With HSE12s+SOC, we obtain for a sheet of HfPt3Se8 [C2/m, no. 12] (layer number N = 1) a calculated electronic band gap of 1.2 eV.
Calculations on the neutral Mn_Mg defect (next to 12 Mg) in GaMg14Mn [P-6m2, no. 187] (48-atom supercell, referenced to the pure elements) with r²SCAN yield an energy of formation of 0.1 eV.
With r²SCAN, we obtain for the (101) surface of Ti3Rh2Pd [P4/mmm] (11.2 Å film) a density of states N(E) averaged over approximately EF ± 0.2 eV of 0.884 states/eV per atom.
Calculations on a neutral Pd-on-Cu antisite (site 2 of 3) in Sr2PdCu4Sb3 [P-4m2] (30-atom cell) with r²SCAN yield an average outward relaxation of the first-neighbor shell around the defect of 0.041 angstrom and a maximum host-atom displacement of 0.046 angstrom.
Calculations on Pt3S3Se2Te [Cm, no. 8] with rVV10 yield a volume of 22 Å³ per atom.
Calculations on the Au_Ge defect in rutile GeO2 (1-in-16 replacement) with mTASK yield a total spin magnetic moment of the cell of 1 Bohr magnetons and a max. atomic spin moment ms of 0.447 Bohr magnetons.
Calculations on neutral antisite K on the Rb sublattice in tetragonal Bi2 K1 Mg2 Rb1 [P4mm, #99] (24-atom cell, from the pure elements) with HSE (remark: doubtful: it includes the strain energy of another functional's geometry) yield an energy of formation of 0.0 eV.
With r²SCAN, we obtain for a neutral Nb vacancy (site 1 of 2) in Hf2Nb2WC5 [R3m] (40-atom cell) a density of states N(E) averaged over approximately EF ± 0.4 eV of 0.200 states/eV per atom.
Calculations on the Re_Bi defect in Bi2Ge3O9 [P63/m, no. 176] (1-in-4 replacement) with MACE-MPA-0 (machine-learned potential) yield a ΔE_sub of 3.3 eV.
Calculations on the neutral V_Ta defect in Si2Ta2W [P4/mbm, no. 127] (30-site supercell) with r²SCAN yield a density of states N(E) averaged over approximately EF ± 0.4 eV of 0.462 states/eV per atom.
With HISS, we obtain for the PdRb2SSe(100) surface [Cmc21, no. 36] (d_slab = 7.4 Å) a calculated lowest direct band-gap energy E_dir of 1.577 eV.
With GGA-PBEsol, we obtain for KS [P-62m, no. 189] a conduction-band effective mass of 0.48 m_e.